With RPBE//r2SCAN+rVV10, we obtain for a neutral O atom on N's site in H-covered GaN(0001) (H on three top atoms in four, 1.05 nm² cell) (remark: r2SCAN+rVV10 missed its lab check; the polar slab has an unscreened field; the reference has a trapped carrier, so it depends on that one's depth) a segregation energy from the 6th to the 2nd atomic layer, negative if favorable of -0.83 eV and an E_seg(6→4), negative = favourable of -0.30 eV. With rev-vdW-DF2//r2SCAN+rVV10, we obtain for a neutral Si atom on Ga's site in (111)B-oriented GaAs with a clean 2×2 surface (in-plane supercell area 1.66 nm²) (remark: r2SCAN+rVV10 missed its lab check; its electronic state is in doubt) a segregation energy from the 6th to the 2nd atomic layer, negative if favorable of -0.17 eV. Calculations on a neutral In atom on Ga's site in H-terminated GaN(000-1) (75% H coverage of the top-layer atoms, lateral cell area 1.05 nm²) with HSE06-D3(BJ)//r2SCAN+rVV10 (remark: r2SCAN+rVV10 missed its lab check) yield a segregation energy from the 6th to the 2nd atomic layer, negative if favorable of -0.04 eV and an E_seg(6→4), negative = favourable of -0.07 eV. Calculations on a neutral Mg atom on Ga's site in H-terminated GaN(000-1) (75% H coverage of the top-layer atoms, lateral cell area 1.05 nm²) with RPBE//r2SCAN+rVV10 (remark: r2SCAN+rVV10 missed its lab check; may include the trapping of the dopant's carrier; the polar slab has an unscreened field) yield a segregation energy from the 6th to the 2nd atomic layer, negative if favorable of -0.27 eV and an E_seg(6→4), negative = favourable of -0.03 eV.